Simulation summary

Calculations on Cu on Ga's site next to a vacancy of As in zinc-blende GaAs (F-43m) (charge -1) with r2SCAN (remark: the vacancy's electrons may be shared out unevenly) yield a mean QTAIM charge q(Ga) of 2 atoms 2.8 Å from the centre of the defect of 0.45 e, a mean QTAIM charge q(As) of 3 atoms 2.9 Å from the centre of the defect of -0.61 e, a Bader charge of one Ga atom 3.5 Å from the defect center of 0.59 e, a mean QTAIM charge q(As) of 2 atoms 4.0 Å from the centre of the defect of -0.64 e, a mean QTAIM charge q(Ga) of 4 atoms 4.1 Å from the centre of the defect of 0.66 e and a mean QTAIM charge q(As) of 2 atoms 4.2 Å from the centre of the defect of -0.66 e.